Formula  Space group  Theory  Energy of mixing ΔE$_{mix}$ (reference states: Sr$_{5}$N$_{2}$S$_{2}$ and Sr$_{5}$N$_{2}$Se$_{2}$, both in space group C2/m) [meV/atom]
Sr$_{5}$N$_{2}$SeS  No. 8  DFT-HSE06  1.932